First-principles data

Task: estimate the r2SCAN result for Rb2TlLu(PO4)2 [P-3m1].
Answer: volume per atom 15.9 A^3/atom

Q: What does r2SCAN give for CaMgCo2O6 [C2/c]?
A: The net magnetization is 0.00 μB/atom.

Task: estimate the r2SCAN+rVV10 result for RbSbO3 [Cmmm].
Answer: volume per atom 13.6 A^3/atom

Task: estimate the an optimally tuned hybrid (PBE-based, with a spin-orbit correction) result for Cs2TiI6 [Fm-3m].
Answer: calculated smallest vertical gap minus fundamental gap at the optimally tuned hybrid level 0.05 eV

Q: What does r2SCAN+U give for NiFe2O2F4 [P42/mnm]?
A: The volume per atom is 11.1 A^3/atom.

Task: estimate the r2SCAN+rVV10 result for spinel Lu2CdSe4.
Answer: incompressibility 63 GPa

Q: What does r2SCAN give for LiV4O5 [Immm]?
A: The calculated density is 5.16 g/cc, the cohesive energy is 5.82 eV atom⁻¹ and the DOS at the Fermi level is 0.213 per eV per atom.

Task: estimate the r2SCAN result for ZrGeTe [Pnma].
Answer: net magnetization 0.00 μB/atom

Task: estimate the PBE result for Li3MnF5 [Cmc21].
Answer: calculated smallest direct band-gap energy Eg,dir 2.56 eV

Task: estimate the r2SCAN+U+rVV10 result for Rb2NiMnBr6 [Fm-3m].
Answer: calculated smallest direct band-gap energy Eg,dir 1.85 eV

Q: What does r2SCAN give for PaU2Se3S3 [P-62m]?
A: The formation energy from the elements is -1.78 eV atom⁻¹.

Q: What does r2SCAN+D4 give for LiCuSbO4 [C2/c]?
A: The formation energy from the elements is -1.47 eV atom⁻¹.

Q: What does HSE06+D3 give for Hf2Sn2Se5S [Pmn21]?
A: The calculated smallest direct band-gap energy Eg,dir is 1.20 eV, the calculated density is 6.84 g/cc and the signed distance to the hull of all other phases (positive above) is 23 meV atom⁻¹.

Task: estimate the r2SCAN+rVV10 result for Ga6Al2S9 [P3m1].
Answer: calculated density 3.53 g/cc, signed distance to the hull of all other phases (positive above) 12 meV atom⁻¹ and cohesive energy 4.05 eV atom⁻¹

Task: estimate the r2SCAN+rVV10 result for Tl2Hg3Se4 [Pbcn].
Answer: formation energy from the elements -0.32 eV atom⁻¹

Task: estimate the r2SCAN+rVV10 result for Cs2FeSbSe4 [P-1].
Answer: net magnetization 0.00 μB/atom

Task: estimate the r2SCAN+rVV10 result for Mn2PtAl2 [C2/m].
Answer: formation energy from the elements -0.54 eV atom⁻¹

Task: estimate the r2SCAN+U result for TlMnZrF7 [Cmcm].
Answer: formation energy from the elements -3.35 eV atom⁻¹

Task: estimate the HSE06 result for YBiUO6 [P3m1].
Answer: calculated smallest direct band-gap energy Eg,dir 3.00 eV

Experiment gives NaBeSb (P63/mmc) a density of 3.71 g/cm³ (Ni2In type, directly measured density).
Task: estimate the r2SCAN result for NaBeSb [P63/mmc].
Answer: calculated density 3.68 g/cc

In experiments on KSCN (Pbcm), the density is 1.89 g/cm³ (293 to 298 K).
Q: What does r2SCAN give for KSCN [Cm]?
A: The calculated density is 1.59 g/cc, the signed distance to the hull of all other phases (positive above) is 74 meV atom⁻¹ and the cohesive energy is 4.54 eV atom⁻¹.

Task: estimate the DD-r2SCANH with spin-orbit coupling result for RbCaCl3 [R-3c].
Answer: lowest direct band-to-band transition energy minus band gap in DD-r2SCANH 0.00 eV

Q: What does r2SCAN give for Ac2NiCoO6 [P4/mmm]?
A: The calculated band gap is 0.00 eV.

Task: estimate the r2SCAN+rVV10 result for Cs2PtBr6 [P-3m1].
Answer: calculated density 5.24 g/cc, signed distance to the hull of all other phases (positive above) 49 meV atom⁻¹ and cohesive energy 3.03 eV atom⁻¹